formula; system; method; remark; result
solid In(C4H10NO)(Me)2 (C4H10NO has SMILES CNCCC[O-]); molecular crystal, space group P21, 2 formula units per primitive cell, hypothetical packing copied from the Ga analogue; rev-vdW-DF2; the real compound may be bridged, and far less volatile; "average indium–oxygen bond length 2.124 Å; average indium–carbon bond length 2.180 Å; average indium–nitrogen bond length 2.292 Å; smallest intermolecular O–H separation 1.72 Å; smallest intermolecular O–N separation 2.77 Å; smallest intermolecular C–H separation 2.58 Å"
solid In(C6H13O)3(C7H10N2) (C6H13O has SMILES CCC(C)([O-])CC, C7H10N2 has SMILES CN(C)c1ccncc1); molecular solid, P21/c, 4 f.u. per primitive cell; rev-vdW-DF2; -; "average indium–oxygen bond length 2.055 Å; average indium–nitrogen bond length 2.235 Å; smallest intermolecular O–H separation 2.28 Å; shortest nonbonded H...H distance between molecules 2.20 Å; smallest intermolecular C–H separation 2.78 Å"
amorphous quaternary In-Sn-Zn-O oxide, In:Sn:Zn = 3:1:2 by atom count; -; DFT-r2SCAN; "a learned potential made the glass; not checked against measurements"; "mean bond length between In and O 2.190 Å; mean bond length between Sn and O 2.082 Å; mean bond length between Zn and O 2.032 Å; average coordination number of In 5.63; average coordination number of Sn 5.82; average coordination number of Zn 4.35"
a-In-Al-O with an In:Al atomic ratio of 2:1; -; DFT-r2SCAN; "a learned potential made the glass; not checked against measurements"; "mean bond length between In and O 2.185 Å; mean bond length between Al and O 1.811 Å; average coordination number of In 5.49; average coordination number of Al 4.40; average coordination number of O 3.42"
solid In2(CH2SiMe3)4(OiPr)2 (CH2SiMe3 has SMILES C[Si](C)(C)[CH2-]); molecular solid, P-1, 2 f.u. per primitive cell; rev-vdW-DF2; -; "average indium–oxygen bond length 2.200 Å; average indium–carbon bond length 2.180 Å; shortest nonbonded C...C distance between molecules 3.38 Å; smallest intermolecular C–H separation 2.81 Å; shortest nonbonded H...H distance between molecules 2.29 Å"
amorphous quaternary In-Ga-Zn-O oxide, In:Ga:Zn = 1:1:2 by atom count; -; DFT-r2SCAN; a learned potential made the glass; "mean bond length between In and O 2.174 Å; mean bond length between Ga and O 1.871 Å; mean bond length between Zn and O 2.006 Å; average coordination number of In 5.43; average coordination number of Ga 4.15; average coordination number of Zn 4.14"
amorphous InGaZnO4 of low density (5.24 g/cm³); -; DFT-r2SCAN; a learned potential made the glass; "mean bond length between In and O 2.161 Å; mean bond length between Ga and O 1.864 Å; mean bond length between Zn and O 1.995 Å; average coordination number of In 5.18; average coordination number of Ga 4.11; average coordination number of Zn 4.03"
a-In-Si-O with an In:Si atomic ratio of 5:1; -; DFT-r2SCAN; "a learned potential made the glass; not checked against measurements"; "mean bond length between In and O 2.187 Å; mean bond length between Si and O 1.632 Å; average coordination number of In 5.58; average coordination number of Si 4.00; average coordination number of O 3.36"
a-In-W-O with an In:W atomic ratio of 14:1; -; DFT-r2SCAN; "a learned potential made the glass; not checked against measurements"; "mean bond length between In and O 2.193 Å; mean bond length between W and O 1.941 Å; average coordination number of In 5.66; average coordination number of W 5.88; average coordination number of O 3.55"
amorphous quaternary In-Ga-Zn-O oxide, In:Ga:Zn = 10:1:1 by atom count; -; DFT-r2SCAN; a learned potential made the glass; "mean bond length between In and O 2.181 Å; mean bond length between Ga and O 1.891 Å; mean bond length between Zn and O 2.023 Å; average coordination number of In 5.51; average coordination number of Ga 4.40; average coordination number of Zn 4.33"
amorphous In-Al-Zn oxide (In:Al:Zn = 3:1:2); -; DFT-r2SCAN; "a learned potential made the glass; not checked against measurements"; "mean bond length between In and O 2.184 Å; mean bond length between Al and O 1.785 Å; mean bond length between Zn and O 2.014 Å; average coordination number of In 5.50; average coordination number of Al 4.15; average coordination number of Zn 4.18"